Computed values

formula	space group	theory	remark	result
TeO₂ (tellurium dioxide)	Ima2, no. 46	r2SCAN+D3(BJ)	-	direction-averaged hole mass mh (harmonic mean) 1.542 m_0
MgAg2SnTe3Se	Ama2	LMBJ	-	calculated E_gap 0.5 eV
TiSn₂Pt₂Te₁₀	P3m1, no. 156	HSE06	-	calculated E_gap 0.0 eV
KCaHgSb	P-43m	PBEsol	doubtful	relative permittivity εr (electronic contribution, averaged over directions) 22.24; long-wavelength index of refraction (isotropic average) 4.716